Compound	Space group	Functional	Result
Zr6InBi2	P-62m	r²SCAN	plasma frequency ωp 2.08 eV; Fermi velocity vF (rms) 3.51 ×10⁵ m/s; λ × ρ0 40.8 ×10⁻¹⁶ Ω m²; smallest principal plasma frequency 1.45 eV; plasma frequency along the direction where it is highest 2.97 eV; ρλ along the most favorable axis 20.8 ×10⁻¹⁶ Ω m²
tetragonal Hf4RuCu	P4/mmm, #123	r²SCAN	plasma frequency ωp 4.07 eV; Fermi velocity vF (rms) 4.25 ×10⁵ m/s; λ × ρ0 13.6 ×10⁻¹⁶ Ω m²; smallest principal plasma frequency 2.66 eV; plasma frequency along the direction where it is highest 4.62 eV; ρλ along the most favorable axis 10.6 ×10⁻¹⁶ Ω m²
trigonal Mn2CrO6	P-31m, #162	r2SCAN+U	plasma frequency ωp 1.58 eV; Fermi velocity vF (rms) 1.87 ×10⁵ m/s; λ × ρ0 38.4 ×10⁻¹⁶ Ω m²; smallest principal plasma frequency 1.42 eV; plasma frequency along the direction where it is highest 1.86 eV; ρλ along the most favorable axis 29.4 ×10⁻¹⁶ Ω m²
MgNbGe	P4/nmm	r²SCAN	plasma frequency ωp 4.01 eV; Fermi velocity vF (rms) 5.69 ×10⁵ m/s; λ × ρ0 19.0 ×10⁻¹⁶ Ω m²; smallest principal plasma frequency 1.73 eV; plasma frequency along the direction where it is highest 4.76 eV; ρλ along the most favorable axis 13.9 ×10⁻¹⁶ Ω m²
tetragonal RuRhPt2	P4mm, #99	r²SCAN	plasma frequency ωp 6.91 eV; Fermi velocity vF (rms) 5.62 ×10⁵ m/s; λ × ρ0 6.01 ×10⁻¹⁶ Ω m²; smallest principal plasma frequency 5.40 eV; plasma frequency along the direction where it is highest 7.55 eV; ρλ along the most favorable axis 4.98 ×10⁻¹⁶ Ω m²
monoclinic La6CSe3S2	C2/m, #12	r2SCAN+rVV10	plasma frequency ωp 3.25 eV; Fermi velocity vF (rms) 5.16 ×10⁵ m/s; λ × ρ0 24.9 ×10⁻¹⁶ Ω m²; smallest principal plasma frequency 2.83 eV; plasma frequency along the direction where it is highest 3.46 eV; ρλ along the most favorable axis 22.2 ×10⁻¹⁶ Ω m²
tetragonal TiRh4Ga3	P4/mmm, #123	r²SCAN	plasma frequency ωp 3.77 eV; Fermi velocity vF (rms) 4.28 ×10⁵ m/s; λ × ρ0 15.9 ×10⁻¹⁶ Ω m²; smallest principal plasma frequency 2.81 eV; plasma frequency along the direction where it is highest 5.18 eV; ρλ along the most favorable axis 8.86 ×10⁻¹⁶ Ω m²
Gd5Mg3	P4/mmm	r²SCAN	plasma frequency ωp 2.87 eV; Fermi velocity vF (rms) 3.72 ×10⁵ m/s; λ × ρ0 23.6 ×10⁻¹⁶ Ω m²; smallest principal plasma frequency 1.20 eV; plasma frequency along the direction where it is highest 3.41 eV; ρλ along the most favorable axis 17.0 ×10⁻¹⁶ Ω m²
BaYZn4	P6/mmm	r²SCAN	plasma frequency ωp 3.12 eV; Fermi velocity vF (rms) 3.58 ×10⁵ m/s; λ × ρ0 24.3 ×10⁻¹⁶ Ω m²; smallest principal plasma frequency 1.42 eV; plasma frequency along the direction where it is highest 3.69 eV; ρλ along the most favorable axis 18.3 ×10⁻¹⁶ Ω m²
monoclinic Tm3Co2Ge4	C2/m, #12	r²SCAN	plasma frequency ωp 2.25 eV; Fermi velocity vF (rms) 2.77 ×10⁵ m/s; λ × ρ0 29.9 ×10⁻¹⁶ Ω m²; smallest principal plasma frequency 1.76 eV; plasma frequency along the direction where it is highest 2.58 eV; ρλ along the most favorable axis 24.1 ×10⁻¹⁶ Ω m²
tetragonal TaPd5Ag2	I4/mmm, #139	r²SCAN	plasma frequency ωp 3.67 eV; Fermi velocity vF (rms) 4.94 ×10⁵ m/s; λ × ρ0 20.8 ×10⁻¹⁶ Ω m²; smallest principal plasma frequency 3.54 eV; plasma frequency along the direction where it is highest 3.73 eV; ρλ along the most favorable axis 19.5 ×10⁻¹⁶ Ω m²
CoIr	P2/m	r²SCAN	plasma frequency ωp 3.57 eV; Fermi velocity vF (rms) 2.44 ×10⁵ m/s; λ × ρ0 10.5 ×10⁻¹⁶ Ω m²; smallest principal plasma frequency 2.25 eV; plasma frequency along the direction where it is highest 5.25 eV; ρλ along the most favorable axis 5.32 ×10⁻¹⁶ Ω m²
tetragonal Y5CuAg4	P4/mmm, #123	r²SCAN	plasma frequency ωp 4.68 eV; Fermi velocity vF (rms) 5.94 ×10⁵ m/s; λ × ρ0 13.8 ×10⁻¹⁶ Ω m²; smallest principal plasma frequency 4.31 eV; plasma frequency along the direction where it is highest 4.86 eV; ρλ along the most favorable axis 12.3 ×10⁻¹⁶ Ω m²
orthorhombic Ca6Ag5In	Cmmm, #65	r²SCAN	plasma frequency ωp 4.49 eV; Fermi velocity vF (rms) 5.42 ×10⁵ m/s; λ × ρ0 14.6 ×10⁻¹⁶ Ω m²; smallest principal plasma frequency 3.97 eV; plasma frequency along the direction where it is highest 5.23 eV; ρλ along the most favorable axis 11.9 ×10⁻¹⁶ Ω m²
tetragonal Mg4Ag15Ga	P4/mmm, #123	r²SCAN	plasma frequency ωp 7.62 eV; Fermi velocity vF (rms) 11.7 ×10⁵ m/s; λ × ρ0 10.3 ×10⁻¹⁶ Ω m²; smallest principal plasma frequency 7.48 eV; plasma frequency along the direction where it is highest 7.68 eV; ρλ along the most favorable axis 10.1 ×10⁻¹⁶ Ω m²
cubic Ti3NbN	Pm-3m, #221	r²SCAN	plasma frequency ωp 4.47 eV; Fermi velocity vF (rms) 4.52 ×10⁵ m/s; λ × ρ0 11.4 ×10⁻¹⁶ Ω m²
tetragonal SrIr4Zn8	I4/mmm, #139	r²SCAN	plasma frequency ωp 5.26 eV; Fermi velocity vF (rms) 7.21 ×10⁵ m/s; λ × ρ0 13.5 ×10⁻¹⁶ Ω m²; smallest principal plasma frequency 4.33 eV; plasma frequency along the direction where it is highest 5.67 eV; ρλ along the most favorable axis 12.0 ×10⁻¹⁶ Ω m²
tetragonal Sr2PtAu	P4/mmm, #123	r²SCAN	plasma frequency ωp 4.97 eV; Fermi velocity vF (rms) 7.32 ×10⁵ m/s; λ × ρ0 15.9 ×10⁻¹⁶ Ω m²; smallest principal plasma frequency 4.88 eV; plasma frequency along the direction where it is highest 5.02 eV; ρλ along the most favorable axis 15.3 ×10⁻¹⁶ Ω m²
rhombohedral Rh2Au2Zn3	R-3m, #166	r²SCAN	plasma frequency ωp 5.23 eV; Fermi velocity vF (rms) 8.28 ×10⁵ m/s; λ × ρ0 15.6 ×10⁻¹⁶ Ω m²; smallest principal plasma frequency 5.15 eV; plasma frequency along the direction where it is highest 5.28 eV; ρλ along the most favorable axis 15.6 ×10⁻¹⁶ Ω m²
orthorhombic FeRh5Al6	Immm, #71	r²SCAN	plasma frequency ωp 3.93 eV; Fermi velocity vF (rms) 7.09 ×10⁵ m/s; λ × ρ0 26.0 ×10⁻¹⁶ Ω m²; smallest principal plasma frequency 3.93 eV; plasma frequency along the direction where it is highest 3.94 eV; ρλ along the most favorable axis 25.2 ×10⁻¹⁶ Ω m²
tetragonal Ca5InGa4	P4/mmm, #123	r²SCAN	plasma frequency ωp 6.07 eV; Fermi velocity vF (rms) 9.09 ×10⁵ m/s; λ × ρ0 12.5 ×10⁻¹⁶ Ω m²; smallest principal plasma frequency 5.85 eV; plasma frequency along the direction where it is highest 6.18 eV; ρλ along the most favorable axis 12.0 ×10⁻¹⁶ Ω m²
rhombohedral AgGa2Al	R3m, #160	r²SCAN	plasma frequency ωp 8.76 eV; Fermi velocity vF (rms) 12.0 ×10⁵ m/s; λ × ρ0 8.22 ×10⁻¹⁶ Ω m²; smallest principal plasma frequency 7.98 eV; plasma frequency along the direction where it is highest 9.12 eV; ρλ along the most favorable axis 7.91 ×10⁻¹⁶ Ω m²
Mg2PdZn	Cmcm	r²SCAN	plasma frequency ωp 5.97 eV; Fermi velocity vF (rms) 8.20 ×10⁵ m/s; λ × ρ0 12.0 ×10⁻¹⁶ Ω m²; smallest principal plasma frequency 5.66 eV; plasma frequency along the direction where it is highest 6.17 eV; ρλ along the most favorable axis 11.2 ×10⁻¹⁶ Ω m²
CaMgGa2Al2	P-3m1	r²SCAN	plasma frequency ωp 6.58 eV; Fermi velocity vF (rms) 9.31 ×10⁵ m/s; λ × ρ0 11.1 ×10⁻¹⁶ Ω m²; smallest principal plasma frequency 5.34 eV; plasma frequency along the direction where it is highest 7.12 eV; ρλ along the most favorable axis 9.87 ×10⁻¹⁶ Ω m²